First-principles data

crystal	space group	system	functional	remark	result
Sc2Ti5B8C3	P-3m1	-	r2SCAN+rVV10	-	V/N 9.5 Å^3/atom
Pbcm PbO(100)/R-3c LaAlO3(0001) stack	-	-	r2SCAN+rVV10	-	work of separation per unit area 0.394 J/m^2; shortest interatomic distance across the interface 2.61 Å; interfacial dipole 0.0160 eV
MoTeS/PtSeTe vdW heterojunction	-	-	r2SCAN+rVV10 with HSE06 band edges	unreliable, as it has next to no gap; this method failed a lab check: barrier for holes	valence band step from the top layer to the bottom layer 1.20 eV
MgS2	Pa-3	partner: Ag(001)	r2SCAN+rVV10	-	interfacial adhesion work W_adh with Ag(001) at the r²SCAN+rVV10 level 0.73 J/m^2; W_ad/W_coh with Ag(001) (r²SCAN+rVV10) 0.29; r2SCAN+rVV10 interfacial energy with Ag(001) 1.16 J/m^2
R-3m Ba3V2O8(01-15)/R-3m Ba3As2O8(01-15) stack, coincidence cell 2	-	-	r2SCAN+rVV10	-	work of separation per unit area 1.60 J/m^2; shortest interatomic distance across the interface 2.58 Å; interfacial dipole 0.0256 eV
Fm-3m Al(110) on P63mc GaN(11-20), fit 2	-	-	r2SCAN+rVV10	-	shortest interatomic distance across the interface 1.87 Å; interfacial dipole -0.393 eV
P4/mmm BaNb4O6(001)/Fm-3m Au(100) stack	-	-	r2SCAN+rVV10	-	work of separation per unit area 1.42 J/m^2; shortest interatomic distance across the interface 3.56 Å; Φ(film) − Φ(substrate) -4.22 eV
Pt on AlGaAs2(110)	-	-	r2SCAN with HSE06 band edges	this method failed a lab check: a barrier's change between two contacts on one III–V crystal; this method failed a lab check: a barrier's change between two nitrides or other such compounds on Si or Ge	E_c − E_F at the interface 1.04 eV; E_F − E_v at the interface 0.696 eV
Fm-3m LiI(100) on Fm-3m NaBr(100)	-	-	r2SCAN+rVV10 with HSE06 band edges	-	valence band step from the substrate to the film 1.32 eV; conduction band step from the substrate to the film 0.945 eV
Ga0.75In0.25N–AlN heterointerface, coherently strained to (0001)-oriented GaN	-	-	HSE06 with spin–orbit coupling	this method failed a lab check: barrier for holes	valence band step from the second layer to the first layer 0.764 eV
Fm-3m TiN(100) on top of R-3 BaSnF6(11-20)	-	-	r2SCAN+rVV10 with HSE06 band edges	this method failed a lab check: a barrier's change between two metals on one substrate	E_c − E_F at the interface 1.01 eV; E_F − E_v at the interface 6.74 eV
β-Al0.25In0.5Ga1.25O3/β-AlIn0.25Ga0.75O3 on β-Al0.75In0.5Ga0.75O3(−201)	-	-	a dielectric-dependent hybrid with spin–orbit coupling	this method failed a lab check: barrier for holes	valence band step from the second layer to the first layer 0.393 eV
Fm-3m SrF2(110)/Cmc21 SrBi2Ta2O9(110) heterojunction	-	-	r2SCAN+rVV10 with HSE06 band edges	-	valence band step from the substrate to the film -2.73 eV; conduction band step from the substrate to the film 2.61 eV
P42/mnm SnO2(100)/I41/amd TiO2(101) heterojunction	-	-	r2SCAN+rVV10 with HSE06 band edges	-	valence band step from the substrate to the film 0.401 eV; conduction band step from the substrate to the film -0.339 eV
Re(0001)/δ-MoN-structured MoN(0001) interface	-	-	r2SCAN+rVV10	-	interface separation energy 4.08 J/m^2; interfacial work of adhesion (bounded above by 2γ of the metal) 4.08 J/m^2; angle of contact 74.1 deg; interlayer distance at the interface 1.06 Å
MgZr3N	P3m1	-	r²SCAN	the crystal is unstable	exothermicity of the reaction with Mg(s) 0.01 eV per Mg atom
R-3m NaInSe2(10-14)/R-3m KErS2(10-14) heterojunction	-	-	r2SCAN+rVV10 with HSE06 band edges	4f levels left out	valence band step from the substrate to the film 0.678 eV; conduction band step from the substrate to the film -0.740 eV
Zr(0001) on MgF2(101) (rutile structure)	-	-	r2SCAN+rVV10	this method failed a lab check: a work of adhesion's change between two substrates	interface separation energy 1.24 J/m^2; interfacial work of adhesion (bounded above by 2γ of the metal) 1.24 J/m^2; angle of contact 111 deg
NbPt on a-ZrO2	-	-	r²SCAN	a learned potential made the glass	separated-electrode WF 4.05 eV; work per unit area to separate the interface without relaxation 3.19 J/m^2
Pm-3m SrTiO3(100)/P-4m2 Ga2AsP(001) [zincblende (100)] heterojunction, coincidence cell 3	-	-	r2SCAN+rVV10 with HSE06 band edges	-	valence band step from the substrate to the film -2.42 eV; conduction band step from the substrate to the film -0.845 eV
I4/mmm La2BiO2(101)/F-43m CdS(111)A stack, coincidence cell 2	-	-	r2SCAN+rVV10	this method failed a lab check: work of separation	work of separation per unit area 1.28 J/m^2
calcium plumbate	Pbam	-	r²SCAN	-	magnetic moment 0.00 μ_B/atom
Pnma GeS(100) on R-3m RbLuSe2(11-20)	-	-	r2SCAN+rVV10 with HSE06 band edges	-	valence band step from the substrate to the film 0.442 eV; conduction band step from the substrate to the film -0.524 eV
Fm-3m CdF2(111)/I4/mmm K2HgO2(001) stack	-	-	r2SCAN+rVV10	-	work of separation per unit area 0.287 J/m^2; shortest interatomic distance across the interface 2.73 Å; interfacial dipole 1.50 eV
Na2ZnSiS4	I-4	-	DD-r2SCANH with spin-orbit coupling	-	calculated bandgap energy 5.43 eV
Fm-3m Pt(110) on Fd-3m Ge(110), fit 2	-	-	r2SCAN+rVV10	-	shortest interatomic distance across the interface 2.50 Å; interfacial dipole 0.756 eV
P-4m2 CdZnTe2(112) [zincblende (110)]/F-43m ZnTe(110) stack	-	-	r2SCAN+rVV10	-	work of separation per unit area 0.839 J/m^2; shortest interatomic distance across the interface 2.62 Å; interfacial dipole -0.0132 eV
Os(0001)/rock salt-structured TaC(001) interface	-	-	r2SCAN+rVV10	-	interface separation energy 3.82 J/m^2; interfacial work of adhesion (bounded above by 2γ of the metal) 3.82 J/m^2; angle of contact 87.2 deg; interlayer distance at the interface 2.12 Å
I-42d CuGaS2(101)/P21 HfZrO4(102) [ferroelectric hafnia (210)] heterojunction	-	-	r2SCAN+rVV10 with HSE06 band edges	-	valence band step from the substrate to the film 3.11 eV; conduction band step from the substrate to the film -0.426 eV
Fm-3m SrO(100)/P21 HfZrO4(001) [ferroelectric hafnia (100)] stack	-	-	r2SCAN+rVV10	-	work of separation per unit area 1.42 J/m^2; shortest interatomic distance across the interface 2.15 Å; interfacial dipole -3.09 eV
InSb0.125As0.875–In0.1875Al0.8125As0.6875Sb0.3125 heterointerface, coherently strained to (001)-oriented InAs	-	-	HSE06 with spin–orbit coupling	-	conduction band step from the first layer to the second layer 1.09 eV; valence band step from the second layer to the first layer 0.132 eV; calculated band gap of the first layer 0.136 eV; calculated band gap of the second layer 1.36 eV
CaIr on a-Al2O3	-	-	r²SCAN	a learned potential made the glass; this method failed a lab check: effective work function on HfO₂	effective gate work function φ_m,eff 3.34 eV